First-principles data

Rh6IrPt in P4/mmm, 1 + 1 superlattice | HLE17 | calculated band-gap energy: 0.00 eV
Ca₂SiGeO₆ in Fm3̄m, 1/1 superlattice | DD-r2SCANH | calculated band-gap energy: 5.61 eV
AgAu in Pm3̄m, 1/1 superlattice | WC | calculated band-gap energy: 0.00 eV
BaSrNi6 in R-3m, 1 + 1 superlattice | DFT (PBEsol) | calculated band-gap energy: 0.00 eV
CaTlSeBr in R3m | DD-PBE0 | calculated band-gap energy: 3.29 eV
Ba₂MoWO₈ in I4̄, 1/1 superlattice | HSE12s | calculated band-gap energy: 5.85 eV
tungsten dinitride in P6̄m2 | DSH | calculated band-gap energy: 1.64 eV
L10 NiFe | r2SCAN-L | calculated band-gap energy: 0.00 eV